- Zr(C2H4)Br3 on aluminum-terminated D0₂₃-structured ZrAl3(110): rev-vdW-DF2 net Bader charge on the adsorbate -2.00 e, work function change on adsorption (one adsorbate per 1.47 nm²) 0.05 eV, highest harmonic wavenumber of the adsorbate 2972 cm-1